Simulation summary

Within SOGGA, Sr₂Ag₂Ge (010) (C2/c, No. 15) (11.9-Å-thick slab) is found to have a work function of 2.92 eV.